* alpha-quartz SiO2 (P3_221), substitutional B on the Si site neighboring Cu in an interstitial position, charge +1, spin 1/2, about C1 symmetry, nucleus: O with 2 Si at 1.65 to 1.66 Å, 2.44 Å from the atom with the most spin: HSE06 ¹⁷O HFC principal value A_ii (lowest in magnitude) -14.8 MHz, intermediate-magnitude principal value of the ¹⁷O hyperfine tensor -14.9 MHz, principal component of A(¹⁷O) with the largest absolute value -33.2 MHz, core correction A_1c to the ¹⁷O Fermi-contact hyperfine coupling 4.42 MHz
* monoclinic HfO2 (P21/c), interstitial N, charge 0, spin 1/2, about C1 symmetry, nucleus: O with 4 Hf at 2.16 to 2.25 Å, 2.76 Å from the atom with the most spin: HSE06 ¹⁷O HFC principal value A_ii (lowest in magnitude) -9.35 MHz, intermediate-magnitude principal value of the ¹⁷O hyperfine tensor -9.39 MHz, principal component of A(¹⁷O) with the largest absolute value -23.3 MHz, core correction A_1c to the ¹⁷O Fermi-contact hyperfine coupling 3.54 MHz